First-principles data

Compound & Space group & System & Theory & Remark & Result \\
\hline
bixbyite In$_{2}$O$_{3}$ & Ia$\bar{3}$ & $\mathrm{Pb_{In}}$ defect, charge +1, on the In site with 6 O at 2.13 to 2.23 Å & DFT (r2SCAN) & - & mean QTAIM charge q(O) of 2 atoms 2.1 Å from the centre of the defect -1.22 e; mean QTAIM charge q(O) of 4 atoms 2.2 Å from the centre of the defect -1.23 e; mean QTAIM charge q(In) of 6 atoms 3.4 Å from the centre of the defect 1.93 e; mean QTAIM charge q(O) of 2 atoms 3.8 Å from the centre of the defect -1.28 e; net atomic charge from Bader analysis for one In atom 3.9 Å from the center of the defect 1.94 e \\
unsupported 8-cation-layer ZrO$_{2}$ (112) slab cleaved from the tetragonal P42/nmc phase & - & indexed on a 3.6 × 3.6 × 5.2 Å cell, with 5 H2O taken up on each face per 37 Å² cell & PBEsol on r2SCAN+rVV10 geometries & not checked against measurements; it may have no barrier to the lower form; some molecules are loosely bound and turn easily; sensitive to the arrangement of H; only metastable & absolute value of the vacuum-level discontinuity across the film 0.01 eV \\
metal-insulator-metal stack (amorphous HfO$_{2}$, TaN(001) electrodes) & - & O atom (bonded to 1 Ta at 2.12 Å and 3 Hf at 2.17 to 2.22 Å; 2.0 Å into the amorphous HfO2 from the electrode's outer plane) in a stack & LAK ΔSCF on r2SCAN geometries & atoms' shifts narrowly missed their lab check; one small model of the interface; the oxide's binding energies are probably too high & O 1s binding energy relative to the Fermi level, calibrated to one measured line 531.64 eV \\
perovskite SrTiO3 with 1 Hf for Ti in 8 formula units & - & stress-free, space group R3, pseudocubic axes a ≤ b ≤ c & PBEsol on r2SCAN+rVV10 geometries & not checked against measurements & avg. Hf Born effective charge (BEC, aa component) 6.51 e; average Hf Born charge Z* parallel to b 6.51 e; mean cc component of the Born effective charge tensor of Hf 6.51 e; avg. O Born effective charge (BEC, aa component) -3.07 e; average O Born charge Z* parallel to b -3.07 e; mean cc component of the Born effective charge tensor of O -3.07 e \\
In(SiCl$_{3}$)Cl⁻ + Cl dissociation channel of isolated In(SiCl$_{3}$)Cl$_{2}$⁻ & - & - & ωB97M-V//ωB97X-D3(BJ) & not checked against measurements & dissociation energy D_0 2.98 eV \\
In on Ta's site in amorphous Ta4N5 & - & mean over sites & DFT (r2SCAN) & a learned potential made the glass & QTAIM charge of In 1.31 e; V$_{Bader}$(In) 14.3 Å3; on-site magnetic moment of In 0.0 μ_B; nearest-neighbour distance from In 2.13 Å \\
ion-pair production in the gas phase (e + GaHBr → GaH⁺ + Br⁻ + e) & - & - & CCSD(T)//ωB97X-D3(BJ) & not checked against measurements & 0 K thermochemical limit for the reaction 7.51 eV \\
MoSi$_{2}$ & I4/mmm & unsupported nanowire of diameter 1.26 nm with its axis along [100], made, 30 atoms per repeat, as Mo10Si20 & RPBE on rescaled r2SCAN geometries & this method missed its lab check on elements' work functions & work function 4.52 eV \\
Ti$_{5}$Si$_{3}$ & P6$_{3}$/mcm & randomly located silicon vacancy defects (V_Si), 6.2 per 100 lattice sites, or 17% of the Si sites & r2SCAN on PBEsol geometries & run without spin, though such a defect may be magnetic & DOS at E$_{F}$ 0.78 states/(eV atom) \\
Si-N bond breaking by aqueous N(CH$_{3}$)$_{4}$⁺/OH⁻ etchant in the Si nitride model cluster Si(NHSiH$_{3}$)$_{2}$(OH)-NHSiH$_{3}$ & - & 3 further explicit waters, etchant at 1 mol/L, its parts already together, an alternative to the lowest path found, associative path & PBE0-D3(BJ)/SMD//B3LYP-D4 & this method missed its lab check; ωB97M-V's Si-N barriers are far below those from measured etch rates & Gibbs energy of activation at 25 °C taken as the largest increase from the reactants or any preceding minimum 63.2 kJ mol⁻¹ \\
Hf(CH$_{3}$NCH$_{2}$)* on Hf/N-terminated HfN(100) & - & - & rev-vdW-DF2 & the program warned about an electronic state & r(Hf–N) within the adsorbate 2.18 Å; r(C–N) within the adsorbate 1.46 Å \\
CsCl-type RuAl Σ75 (3 $\bar{4}$ 0)/(2 $\bar{1}$1 10) asymmetric grain boundary (52.2°) decorated with O interstitials & - & site ranked 90 of 127 from the most stable by a learned potential, 0.75 solute atoms per nm² & DFT (PBEsol) & not checked against measurements & E$_{seg}$ (vs. most stable site in bulk RuAl, negative = bound) 0.12 eV \\
4H-SiC & - & ($\mathrm{V_{C}}$ + $\mathrm{B_{C}}$) complex, 4H polytype, charge 0, spin 1/2, on the quasi-cubic site of C and the quasi-cubic site of C, about C1 symmetry, nucleus: C with 4 Si at 1.86 to 1.90 Å, 1.86 Å from the atom with the most spin & r2SCAN on HSE06 geometries & in a test radical the isotropic part was over 25% off the all-electron value & A$_{iso}$(¹³C) 23.0 MHz; axial component b of the carbon-13 hyperfine tensor (A∥ = a + 2b) 3.02 MHz \\
CH3CH(CH3)CH3 adsorbed on Ru(0001) & - & - & optB88-vdW//rev-vdW-DF2 & the same calculation in rev-vdW-DF2 missed its lab check on binding energies & harmonic Gibbs free energy of adsorption at 10 Pa and 200 °C 0.46 eV; harmonic Gibbs free energy of adsorption at 10 Pa and 300 °C 0.68 eV; harmonic Gibbs free energy of adsorption at 10 Pa and 400 °C 0.90 eV \\
a-InGaZnO (In:Ga:Zn = 3:1:2) & - & O atom (bonded to 2 In, 1 Ga and 1 Zn at 1.82 to 2.50 Å), defect-free, quenched sample 7 & LAK on r2SCAN geometries & such values missed their lab check; a learned potential made the glass & ¹⁷O quadrupolar coupling constant C_Q -2.89 MHz \\
anatase TiO2 with 1 Hf for Ti in 8 formula units & - & (001) film at -2% biaxial strain, space group P-4 & r2SCAN+rVV10 & not checked against measurements & strain energy referenced to the fully relaxed, stress-free cell 26.1 meV per formula unit; in-plane stress (σ$_{xx}$ + σ$_{yy}$)/2 (tensile positive) -5.8 GPa \\
surface-fluorinated wurtzite ZnO(10$\bar{1}$0), θ(F) = 11.9 nm⁻² & - & reaction Zn* + F* + Hhfac(g) → Zn(hfac)* + HF(g) at a top Zn atom (originally bonded to 4 F and 1 O), 1.34 nm² cell & ωB97M-V//r2SCAN+rVV10 & not checked against measurements; the surface is metastable, as it has a lower form & energy of reaction for ligand uptake -0.36 eV \\
InMe3 adsorbed on bare β-Si3N4(0001) & - & coverage 0.67 per nm², intact & rev-vdW-DF2//r2SCAN+rVV10 & not checked against measurements; partly dissociated, with a bond stretched by over 18%; the surface is metastable, as it has a lower form; at best metastable, as a reacted form is lower in r2SCAN+rVV10 & adsorption energy, negative when adsorption is favourable -2.95 eV \\
gas-phase electron-impact dissociative ionization SiF(OH) + e⁻ → OH⁺ + SiF + 2e⁻ & - & - & B2GP-PLYP-D3(BJ)//ωB97X-D3(BJ) & not checked against measurements & 0 K thermochemical limit for the reaction 18.38 eV \\
amorphous Al2O3 on amorphous InGa3Zn2O8 & - & Ga vacancy with added 2 H (charge -1; 2.4 Å into the amorphous InGa3Zn2O8 from the interface; nearest its centre are H at 1.2 Å, H at 1.3 Å and O at 1.6 Å) in a stack & PBEsol on HSE06 geometries & atoms' shifts narrowly missed their lab check; one small model of the interface; includes a wider rearrangement of the stack & initial-state O 1s binding energy shift due to the defect, for a single atom 4.3 Å from the defect centre 0.00 eV \\
substitutional Al at the Ni site 4.0 Å below the Ni/Si-terminated NiSi(111) surface & - & axes b < a < c & BEEF-vdW on rescaled rev-vdW-DF2 geometries & the same calculation in rev-vdW-DF2 missed its lab check on pure metals & substitution energy of Al for Ni relative to solid Al and ferromagnetic bulk Ni 1.78 eV \\
neutral S atom interacting with a neutral Bi atom in vacuum & - & lowest electronic state found, spin-unrestricted & scalar-relativistic Hartree-Fock & unlike r2SCAN's & number of spin-up minus spin-down electrons with the atoms 0.4 Å apart 3; number of spin-up minus spin-down electrons with the atoms 0.45 Å apart 5 \\
N$_{2}$O on hydroxylated α-quartz SiO$_{2}$(0001) with 9.7 geminal (Q2) silanols per nm² & - & coverage 0.70 per nm², intact & r2SCAN+rVV10 & this method missed its lab check & adsorption energy, negative when adsorption is favourable -0.25 eV \\
monoclinic HfO2 & P21/c & Fe on Hf's site, net spin 5 μB at charge +1 and 4 μB at charge 0 & HISS & the spin is unsure; a lower electronic state was found; the host also self-traps holes; such barriers missed their lab check, and real ones can be far lower & classical barrier for hole capture at charge state 0 (configuration-coordinate diagram) 0.01 eV; hole capture barrier from Marcus theory (initial charge state 0) 0.01 eV \\